Computed values

We ran r2SCAN meta-GGA on CaCuSn (Pnma) and found that its quadrupole coupling size (Cu) is 11.7 MHz, its highest NQR line (Cu) is 5.86 MHz, its field gradient Vzz (Sn) is 12.5 ×10²¹ V/m² and its field gradient's asymmetry (Sn) is 0.11. We ran r²SCAN+rVV10 on monoclinic C₇H₇MnN₇O (Cc, monoclinic) and found that its field gradient Vzz (Mn) is -1.98 ×10²¹ V/m², its field gradient's asymmetry (Mn) is 0.79, its quadrupole coupling size (Mn) is 15.8 MHz, its highest NQR line (Mn) is 4.33 MHz, its field gradient Vzz (O) is -16.1 ×10²¹ V/m² and its field gradient's asymmetry (O) is 0.12. We ran r2SCAN meta-GGA on rhombohedral Ca₃NaO₆Os (R3̄c, rhombohedral) and found that its distance to the next valence band of its spin is 0.00 eV. We ran r2SCAN meta-GGA on orthorhombic ScSn₂ (Cmmm, orthorhombic) and found that its electrons per atom (filled shells, Sc 3d) is 1.9, its band centre from the Fermi level (filled shells, Sc 3d) is -1.76 eV, its electrons per atom (filled shells, Sn 5s) is 1.5, its band centre from the Fermi level (filled shells, Sn 5s) is -7.32 eV, its electrons per atom (filled shells, Sn 5p) is 2.8 and its band centre from the Fermi level (filled shells, Sn 5p) is -3.05 eV. When monoclinic AgBr₆Pu (C2/m, monoclinic) is calculated with r²SCAN+rVV10, the electron mass within layers is 6.1 m_e, the electron density of states mass is 8.7 m_e, the effective density of conduction states at 300 K is 6.4e+20 per cm³, the distance to the next conduction band of its spin is 0.00 eV, the hole mass is 2.1 m_e and the hole mass within layers is 1.4 m_e. We ran r²SCAN+rVV10 on monoclinic AgCl₆K₃Tl₂ (C2/m, monoclinic) and found that its mean electron mass is 0.67 electron masses. We ran r2SCAN meta-GGA on monoclinic CCa₂Ge₂Ru₂ (C2/m, monoclinic) and found that its electrons per atom (filled shells, C 2p) is 3.2 and its band centre from the Fermi level (filled shells, C 2p) is -4.24 eV. When orthorhombic Ge₆PdYb₂ (Cmce, orthorhombic) is calculated with r2SCAN meta-GGA, the mean interband ε2 from 800 to 2500 nm is 31. We ran r2SCAN meta-GGA on hexagonal La₃LiS₇Si (P6₃, hexagonal) and found that its nearest neighbours (Si–S) is 2.10 Å, its nearest neighbours (Li–S) is 2.62 Å and its nearest neighbours (La–S) is 2.88 Å. When tetragonal Cd₃GeO₅ (P4/nmm, tetragonal) is calculated with r2SCAN meta-GGA, the hole mass (in the ab plane) is 1.4 m_e and the hole mass (along c) is 3.4 m_e. We ran r²SCAN+rVV10 shifted to the HSE06 gap on rhombohedral PbS₆Sr₂U (R3, rhombohedral) and found that its refractive index at 589 nm (across c) is 3.31 and its refractive index at 589 nm (along c) is 3.30. When monoclinic S₆SnTe₂ (C2/m, monoclinic) is calculated with r²SCAN+rVV10 shifted to the HSE06 gap, the refractive index at long wavelengths is 3.49, the electronic permittivity is 12.2, the refractive index at 589 nm is 4.36, the birefringence at long wavelengths is 0.500, the birefringence at 589 nm is 1.159 and the onset of direct absorption at 1 per μm is 1.50 eV. When tetragonal AlCu₂GaS₄ (I4̄, tetragonal) is calculated with r2SCAN meta-GGA, the electrons per atom (filled shells, S 3p) is 4.8 and the band centre from the valence band top (filled shells, S 3p) is -4.27 eV. We ran r2SCAN meta-GGA on LaRh4B4 (P42/n) and found that its states at the Fermi level per eV per atom of its element (La 5d) is 0.31, its states at the Fermi level per eV per atom of its element (La 4f) is 0.046, its states at the Fermi level per eV per atom of its element (Rh 4d) is 0.35 and its states at the Fermi level per eV per atom of its element (B 2p) is 0.14. When monoclinic CrO₁₂Pu₃Tl₂ (C2/m, monoclinic) is calculated with r2SCAN meta-GGA, the electron mass (at 5° from a) is 1.9 m_e, the electron mass (along b) is 2.6 m_e and the electron mass (at 5° from the normal to the ab plane) is 8.4 m_e. We ran r2SCAN meta-GGA on Ni2GaAs (P21/c) and found that its states at the Fermi level per eV per atom of its element (Ni 3d) is 0.35, its states at the Fermi level per eV per atom of its element (Ga 4s) is 0.055, its states at the Fermi level per eV per atom of its element (Ga 4p) is 0.15, its states at the Fermi level per eV per atom of its element (As 4s) is 0.048 and its states at the Fermi level per eV per atom of its element (As 4p) is 0.24.